[DFT-r2SCAN] VNi4Ir (Cmcm, orthorhombic): E_f = -0.15 eV atom⁻¹
[DFT-r2SCAN] NbPt8Ga2 (C2/m, monoclinic): E_f = -0.53 eV atom⁻¹
[DFT-r2SCAN] BaRuRhAs2 (I-4m2): E_f = -0.91 eV atom⁻¹
[DFT-r2SCAN] Sc4HfAg3 (P4/mmm): E_f = -0.17 eV atom⁻¹
[r2SCAN+rVV10] GdYO2Br2 (P4mm): E_f = -3.24 eV atom⁻¹
[DFT-r2SCAN] Pd2AgZn5 (I4/mmm): E_f = -0.30 eV atom⁻¹
[r2SCAN+rVV10] KTe2I8 (C2/m, monoclinic): E_f = -0.39 eV atom⁻¹
[DFT-r2SCAN] LiBa2TcN4 (P21/m, monoclinic): E_f = -0.90 eV atom⁻¹
[DFT-r2SCAN] Rb2CeCuF8 (P-1, triclinic): E_f = -3.15 eV atom⁻¹
[r2SCAN+U] Mn2AmCmO6 (Pmn21): E_f = -2.80 eV atom⁻¹
[DFT-r2SCAN] Sc2MnNiGa4 (Amm2, orthorhombic): E_f = -0.56 eV atom⁻¹
[DFT-r2SCAN] LiSc2Cl6 (R3): E_f = -2.29 eV atom⁻¹